Within r2SCAN, Al₂RhSr₂ (space group R3̄m, #166) is found to have a mean Bader effective charge Q_B of Sr of 0.94 e, a mean Bader effective charge Q_B of Rh of -3.70 e and a mean Bader effective charge Q_B of Al of 0.91 e. NiTe₄O₁₂ (space group P1, #1) was studied in r2SCAN+U, where its mean Bader effective charge Q_B of Ni equals 1.35 e, its mean Bader effective charge Q_B of Te equals 3.22 e and its mean Bader effective charge Q_B of O equals -1.19 e. Y2MnFeGe2C (space group Cm) was studied in r2SCAN, where its mean Bader effective charge Q_B of Y equals 1.73 e, its mean Bader effective charge Q_B of Mn equals 0.44 e, its mean Bader effective charge Q_B of Fe equals 0.14 e, its mean Bader effective charge Q_B of Ge equals -1.18 e and its mean Bader effective charge Q_B of C equals -1.69 e. Within r2SCAN+rVV10, MgSrRaP₂ (space group Cmc2₁, #36) is found to have a mean Bader effective charge Q_B of Ra of 1.36 e, a mean Bader effective charge Q_B of Sr of 1.38 e, a mean Bader effective charge Q_B of Mg of 1.56 e and a mean Bader effective charge Q_B of P of -2.15 e. Cd₂CaBaF₈ (space group Pmmm, #47) was studied in r2SCAN, where its mean Bader effective charge Q_B of Ba equals 1.70 e, its mean Bader effective charge Q_B of Ca equals 1.70 e, its mean Bader effective charge Q_B of Cd equals 1.53 e and its mean Bader effective charge Q_B of F equals -0.81 e. Within r2SCAN, barium gadolinium tantalate (Ba₂GdTaO₆) (space group C2/m, #12) is found to have a mean Bader effective charge Q_B of Ba of 1.58 e, a mean Bader effective charge Q_B of Gd of 2.12 e, a mean Bader effective charge Q_B of Ta of 3.00 e and a mean Bader effective charge Q_B of O of -1.38 e. FeK₂Br₄ (space group P1̄, #2) was studied in r2SCAN+U+rVV10, where its mean Bader effective charge Q_B of K equals 0.86 e, its mean Bader effective charge Q_B of Fe equals 1.17 e and its mean Bader effective charge Q_B of Br equals -0.72 e. wesselsite (strontium copper tetrasilicate) was studied in r2SCAN+U, where its mean Bader effective charge Q_B of Sr equals 1.69 e, its mean Bader effective charge Q_B of Cu equals 1.27 e, its mean Bader effective charge Q_B of Si equals 3.35 e and its mean Bader effective charge Q_B of O equals -1.64 e. Within r2SCAN, VCoIr6 (space group P4/mmm) is found to have a mean Bader effective charge Q_B of V of 1.41 e, a mean Bader effective charge Q_B of Co of 0.64 e and a mean Bader effective charge Q_B of Ir of -0.34 e. Within r2SCAN, Zn₂MnSc₈ (space group C2/m, #12) is found to have a mean Bader effective charge Q_B of Sc of 1.11 e, a mean Bader effective charge Q_B of Mn of -3.44 e and a mean Bader effective charge Q_B of Zn of -2.72 e. Hf2AgAu (space group Pmma) was studied in r2SCAN, where its mean Bader effective charge Q_B of Hf equals 0.91 e, its mean Bader effective charge Q_B of Ag equals -0.64 e and its mean Bader effective charge Q_B of Au equals -1.18 e. Within r2SCAN, Sc4AgAu2Ga (space group R-3m) is found to have a mean Bader effective charge Q_B of Sc of 1.59 e, a mean Bader effective charge Q_B of Ag of -1.16 e, a mean Bader effective charge Q_B of Au of -1.96 e and a mean Bader effective charge Q_B of Ga of -1.27 e. HfMnGa (space group P63/mmc) was studied in r2SCAN, where its mean Bader effective charge Q_B of Hf equals 1.18 e, its mean Bader effective charge Q_B of Mn equals -0.15 e and its mean Bader effective charge Q_B of Ga equals -1.02 e. Within r2SCAN, RuLaSiN (space group P4/nmm, #129) is found to have a mean Bader effective charge Q_B of La of 1.82 e, a mean Bader effective charge Q_B of Ru of -1.08 e, a mean Bader effective charge Q_B of Si of 1.29 e and a mean Bader effective charge Q_B of N of -2.03 e. Within r2SCAN, Y3PdPt2In3 (space group P-62m) is found to have a mean Bader effective charge Q_B of Y of 1.73 e, a mean Bader effective charge Q_B of Pd of -1.19 e, a mean Bader effective charge Q_B of Pt of -1.90 e and a mean Bader effective charge Q_B of In of -0.07 e. Ru₂BaGe₂ (space group Fddd, #70) was studied in r2SCAN, where its mean Bader effective charge Q_B of Ba equals 1.33 e, its mean Bader effective charge Q_B of Ru equals -0.57 e and its mean Bader effective charge Q_B of Ge equals -0.10 e. Within r2SCAN, TlV₂O₁₃I₃ (space group Ima2, #46) is found to have a mean Bader effective charge Q_B of Tl of 0.89 e, a mean Bader effective charge Q_B of V of 2.34 e, a mean Bader effective charge Q_B of I of 2.73 e and a mean Bader effective charge Q_B of O of -1.06 e. GaRh₃Y₃ (space group Cmcm, #63) was studied in r2SCAN, where its mean Bader effective charge Q_B of Y equals 1.61 e, its mean Bader effective charge Q_B of Rh equals -1.60 e and its mean Bader effective charge Q_B of Ga equals -0.04 e. Within r2SCAN+rVV10, GaBa₂AsP (space group Pmmn, #59) is found to have a mean Bader effective charge Q_B of Ba of 1.30 e, a mean Bader effective charge Q_B of Ga of 0.18 e, a mean Bader effective charge Q_B of As of -1.47 e and a mean Bader effective charge Q_B of P of -1.31 e. Within r2SCAN, CuPt₁₄Ge (space group Cmmm, #65) is found to have a mean Bader effective charge Q_B of Pt of -0.09 e, a mean Bader effective charge Q_B of Cu of 0.44 e and a mean Bader effective charge Q_B of Ge of 0.77 e. Within r2SCAN, ZnIr₉Mn₂ (space group P4/mmm, #123) is found to have a mean Bader effective charge Q_B of Mn of 1.03 e, a mean Bader effective charge Q_B of Ir of -0.31 e and a mean Bader effective charge Q_B of Zn of 0.73 e. RbF·2H₂O (space group Pmc2₁, #26) was studied in r2SCAN+rVV10, where its mean Bader effective charge Q_B of Rb equals 0.90 e, its mean Bader effective charge Q_B of O equals -1.28 e, its mean Bader effective charge Q_B of H equals 0.62 e and its mean Bader effective charge Q_B of F equals -0.83 e. Within r2SCAN, BaPdIn3 (space group Cmcm) is found to have a mean Bader effective charge Q_B of Ba of 1.25 e, a mean Bader effective charge Q_B of Pd of -0.93 e and a mean Bader effective charge Q_B of In of -0.11 e. Within r2SCAN, CaLaPd2Ge4 (space group Amm2) is found to have a mean Bader effective charge Q_B of Ca of 1.44 e, a mean Bader effective charge Q_B of La of 1.56 e, a mean Bader effective charge Q_B of Pd of -0.85 e and a mean Bader effective charge Q_B of Ge of -0.32 e.